{"formula": "CaCoV2O5", "sg": "No. 20", "xc": "r²SCAN+U", "density [g/cm^3]": 4.91, "decomposition energy ΔE_d (compound minus competing phases) [meV per atom]": 70}
{"formula": "tetragonal silicon disulfide", "sg": "No. 122", "xc": "r2SCAN", "density [g/cm^3]": 2.28, "decomposition energy ΔE_d (compound minus competing phases) [meV per atom]": 20, "atomization energy per atom [eV/atom]": 4.26, "lab value": "SiS2 (Ibam): density 2020 kg/m³, or 2.02 g/cm³ (298 K), cohesive energy 4.21 eV per atom (heats of formation)"}
{"formula": "NBBF", "sg": "No. 155", "xc": "r2SCAN", "density [g/cm^3]": 2.52, "decomposition energy ΔE_d (compound minus competing phases) [meV per atom]": 24, "atomization energy per atom [eV/atom]": 5.77}
{"formula": "SrSi7P10", "sg": "No. 1", "xc": "r2SCAN", "density [g/cm^3]": 2.69, "decomposition energy ΔE_d (compound minus competing phases) [meV per atom]": -5, "atomization energy per atom [eV/atom]": 4.13}